Computed values

When the reaction CH3* + H* → CH4(g) (recombinative desorption) at two bonded surface atoms (Ga-CH3 and N-H) on otherwise clean GaN(10-10), with one In atom in the nearest like top site that isn't bonded to the site (1.32 nm² cell) is calculated with r²SCAN+rVV10, the transition-state interatomic distance of the C–H bond made in the reaction is 1.37 angstrom, the d(Ga–C) at the TS (bond cleaved) is 2.21 angstrom, the d(N–H) at the TS (bond cleaved) is 1.45 angstrom and the lower bound on the imaginary vibrational wavenumber of the transition state is 1514 1/cm.
When the reaction Ga(CH3)2* + H* → GaCH3* + CH4(g) (elimination from an adsorbed fragment; the group's CH3 leaves with the other site's H) at neighbouring atoms of two dimers in one row (Ge-Ga(CH3)2 and Ge-H) on Si(001) 2x1 (rest of the surface covered with H) (2.36 nm² supercell) is calculated with r²SCAN+rVV10, the TS bond length of the new C-H bond is 1.49 angstrom, the TS bond length of the scissile Ga-C bond is 2.17 angstrom, the TS bond length of the scissile Ge-H bond is 1.93 angstrom and the lower bound for the imaginary frequency ν‡ at the saddle point is 1246 1/cm.